monolayer HfSe2 on Ta(111) | r2SCAN+rVV10 | unrelaxed work of separation W_sep: 1.873 J/m2 | equilibrium interlayer distance deq: 1.901 Å | work function Φ of the contact: 3.749 eV | VL shift on addition of the two-dimensional layer: 1.091 eV
Pb(100)/1L-GaS contact | r2SCAN+rVV10 | unrelaxed work of separation W_sep: 0.262 J/m2 | equilibrium interlayer distance deq: 3.474 Å | work function Φ of the contact: 3.937 eV | VL shift on addition of the two-dimensional layer: 0.064 eV
monolayer GeS on IrTe2 | r2SCAN+rVV10 | unrelaxed work of separation W_sep: 0.354 J/m2 | equilibrium interlayer distance deq: 3.191 Å | work function Φ of the contact: 5.094 eV | VL shift on addition of the two-dimensional layer: -0.206 eV
graphite/1L-WS2 contact | r2SCAN+rVV10 | unrelaxed work of separation W_sep: 0.342 J/m2 | equilibrium interlayer distance deq: 3.393 Å | work function Φ of the contact: 4.317 eV | VL shift on addition of the two-dimensional layer: 0.230 eV